First-principles data

complex of substitutional manganese on the titanium site and one oxygen vacancy at a (100) 180° domain wall in tetragonal PbTiO₃, a and b fixed to SrTiO₃, charge state 0, defect sites at (0.5, 0.5, 0.5) and (0.5, 0.5, 0) in the non-polar parent cell, 65 Å² of wall per defect by r2SCAN+rVV10 (remark: not checked against measurements; the defect partly reverses its neighbours; the wall slides freely from some places) -> E_bind (defect–wall, positive when attractive) 0.043 eV
vacancy of O at the head-to-tail 90° domain wall on (011) in polar orthorhombic (Pca21) HfO2, a twin that exchanges b and c, by the operation (a,c,b), charge 0, defect at (0.25, 0.75, 0.25) of the non-polar parent's cell, O site 3-fold in one domain and 4-fold in the other, one defect per 74 Å² of wall by r2SCAN on r2SCAN+rVV10 geometries (remark: not checked against measurements; the wall slides freely from some places) -> E_bind (defect–wall, positive when attractive) 0.240 eV
Na_Zn at the 180° (21-30) domain wall in wurtzite ZnO, IDB* with kinks 2.5 u.c. apart, migration step = shift of the existing kinks, q = -1, A_wall = 89 Å² per defect by r2SCAN on r2SCAN+rVV10 geometries (remark: not checked against measurements; uncorrected for its images' field, which can attract the wall) -> E_bind (defect–wall, positive when attractive) 0.085 eV, abs(E_domain 1 − E_domain 2) of the defect 0.000 eV
O vacancy paired with Al replacing Hf at a head-to-tail 90° domain wall parallel to (011) in the ferroelectric o-phase (Pca21) of HfO₂, a twin that exchanges b and c, by the operation (a,c,b), charge +1, defect at (0.5, 0, 0.5) and (0.25, -0.25, 0.75) of the non-polar parent's cell, 3-fold O site, one defect per 74 Å² of wall by LDA on r2SCAN+rVV10 geometries (remark: not checked against measurements; the periodic cell distorts the wall's potential step; the wall slides freely from some places; uncorrected for its images' field, which can attract the wall) -> E_bind (defect–wall, positive when attractive) 0.481 eV
Hf_Ti defect at a head-to-tail 90° (101) domain wall in tetragonal PbTiO₃, q = 0, defect at (x, y, z) = (0.5, 0.5, 0.5) in the nonpolar parent cell, 1 defect/89 Å² of DW by HSE06 on r2SCAN+rVV10 geometries (remark: not checked against measurements) -> E_bind (defect–wall, positive when attractive) 0.163 eV, abs(E_domain 1 − E_domain 2) of the defect 0.003 eV
Y-doped 180° (010) domain wall (Y on the Hf site) in the polar orthorhombic Pca2_1 phase of HfO₂, with the tetragonal pattern reversed and the polar layers in register, which is locally Pbca, at -2% biaxial strain across the polar axis, charge -1, defect at (0, 0, 0) of the non-polar parent's cell, one defect per 52 Å² of wall by PBEsol on r2SCAN+rVV10 geometries (remark: not checked against measurements; uncorrected for its images' field, which can attract the wall) -> E_bind (defect–wall, positive when attractive) 0.033 eV, abs(E_domain 1 − E_domain 2) of the defect 0.000 eV
Zn_Ga at the 180° (21-30) domain wall in wurtzite GaN, IDB* with kinks 2.5 u.c. apart, migration step = shift of the existing kinks, q = -1, A_wall = 87 Å² per defect by r2SCAN on r2SCAN+rVV10 geometries (remark: not checked against measurements; uncorrected for its images' field, which can attract the wall) -> E_bind (defect–wall, positive when attractive) 0.048 eV, abs(E_domain 1 − E_domain 2) of the defect 0.000 eV
La in place of Hf at the 180° domain wall on (010) in polar orthorhombic (Pca21) HfO2, with the tetragonal pattern kept and the polar layers in register, at +1% biaxial strain across the polar axis, charge -1, defect at (0, 0, 0) of the non-polar parent's cell, one defect per 53 Å² of wall by LDA on r2SCAN+rVV10 geometries (remark: not checked against measurements; uncorrected for its images' field, which can attract the wall) -> E_bind (defect–wall, positive when attractive) 0.271 eV, abs(E_domain 1 − E_domain 2) of the defect 0.000 eV
P_N at the 180° (10-10) domain wall in wurtzite AlN, IDB*-type inversion domain wall (zigzag), defect in the 0 charge state, areal defect density 1/185 Å⁻² by PBEsol on r2SCAN+rVV10 geometries (remark: not checked against measurements) -> E_bind (defect–wall, positive when attractive) 0.036 eV, abs(E_domain 1 − E_domain 2) of the defect 0.000 eV
Mg in place of Hf at the 180° domain wall on (100) in polar orthorhombic (Pca21) HfO2, with the tetragonal pattern kept and the polar layers in register, charge -2, defect at (0, 0, 0) of the non-polar parent's cell, one defect per 51 Å² of wall by HSE06 on r2SCAN+rVV10 geometries (remark: not checked against measurements; the fixed cell favours places midway through a step; uncorrected for its images' field, which can attract the wall) -> E_bind (defect–wall, positive when attractive) 0.015 eV